Calculated properties

Q: What does PET-OMat-S (machine-learned potential) give for Al6Ni [R-3m]?
A: The average volume per atom is 15 Å³/atom.

Q: What does r²SCAN give for AuGaLi2(1 1 0) surface [F-43m] (slab thickness = 6.5 Å)?
A: The N(E) within ~0.2 eV of E_F is 0.355 states/eV per atom.

Q: What does r2SCAN+D3(BJ)-ATM give for phosphorus at the oxygen position (PO) in Ba2LaO6Sb [R-3] (1 in every 24 substituted)?
A: The net μ_spin per cell is 1 μB and the maximum local spin moment is 0.355 μB.

Task: estimate the GGA-PBE result for a neutral Sb-on-Te antisite (3-fold site) in a sheet of Sb2Te3 (35-atom cell).
Answer: vertical distance between the top and bottom atoms 7.571 Å, average outward movement of the atoms coordinating the defect site -0.146 Å and largest atomic shift in the host crystal 0.151 Å

Q: What does r²SCAN give for a neutral O vacancy (site 5 of 6) in MgZnO2 [P3m1] (48-atom cell)?
A: The average outward movement of the atoms coordinating the defect site is -0.034 Å and the largest atomic shift in the host crystal is 0.121 Å.

Task: estimate the r²SCAN result for Al6As5P [Pm].
Answer: electron band mass 0.31 mₑ

Q: What does PBE+D3(BJ) give for BiAsSb6Se12 [Pm]?
A: The energy of mixing ΔE_mix (reference states: BiSb3Se6 and AsSb3Se6, both in space group R3m) is -0.044 meV per atom.

Q: What does GGA-PBEsol give for O5TaV [P2/m]?
A: The ρ is 5.990 g/cm3, the mean NN distance is 1.819 Å, the unit cell dimension a is 6.518 Å, the lattice parameter b is 3.609 Å, the c-axis length is 7.469 Å and the ∠(a, c) of the conventional cell is 100.2 deg.